Simulation summary

According to PBEsol0, CrAlSe3 [Cmc2_1] has a largest spin moment on one atom of 3.159 μB.
At the DFT-PBEsol level, ZnIn2SnN4 [I-4] shows a bulk modulus of 141 GPa.
According to SG4, TiTaAl2 [P2/m] has a density of states within about 0.2 eV of the Fermi level of 0.899 states/eV per atom and a mean Fermi velocity of 2.805 10⁵ m/s.
According to rMS-RPBEl, Ag2GeSiS4 [Fmm2] has a volume of 22 Å³/atom.
At the GW (G0W0 from PBE) level, CsAuSe [Cmcm] shows a theoretical band gap of 2.9 eV.
At the PET-OMAD-S (machine-learned potential) level, In2SbAlAs4 [R3m] shows a lowest optical phonon at the zone centre (negative if imaginary) of 33.40 cm⁻¹.
According to DFT-PBEsol, Hf2SiGeO8 [C222] (remark: without LO-TO splitting) has a highest zone-center phonon of 867 cm-1.
According to PBE0-1/3, MgAlGaO4 [Cmc2_1] has a theoretical band gap of 7.5 eV.
According to DFT-PBEsol, ScNiSn [P63mc] has a resistivity times mean free path, ρλ (in the basal plane) of 16.48 10⁻¹⁶ Ω m², a resistivity times mean free path, ρλ (along c) of 7.181 10⁻¹⁶ Ω m², a Poisson's ratio (Hill average) of 0.303, a longitudinal speed of sound in a polycrystal of 4.914 km/s, a transverse speed of sound in a polycrystal of 2.612 km/s and an elastic Debye temperature of 333.7 K.
According to MACE-MPA-0 (machine-learned potential), Sc2Mn2Al [Immm] has a bulk modulus of 86 GPa.
According to r2SCAN+SOC, Na2ThPbSeS3 [Pm] has an electron effective mass of 0.92 m_e.
According to HSE12s+SOC, Hf3Si4C7 [R3m] has a volume of 13 Å³/atom.
According to MACE-MPA-0 (machine-learned potential), YCoAl5 [P4/mmm] (+3% uniaxial strain along [100], other dimensions held) has a lowest optical phonon at the zone centre (negative if imaginary) of 133.7 cm⁻¹.
At the DFT-PBEsol level, La2O2BrI [P4mm] (remark: doubtful: it relaxed to a cell whose proportions differ from the given one's by over 8%) shows a volume of 24 Å³/atom.
At the PET-OMAD-S (machine-learned potential) level, SrCaZnTe3 [Cmcm] shows a highest zone-centre vibration of the computed cell of 203.1 cm⁻¹.
According to HSE06+D3(BJ), In2Ga2SSe3 [Pm] (-3% biaxial strain in the (001) plane, other dimensions held) has a theoretical smallest direct gap of 1.758 eV, an energy relative to the unstrained cell of 17.20 meV/atom and a mean in-plane stress, positive in tension of -3.910 GPa.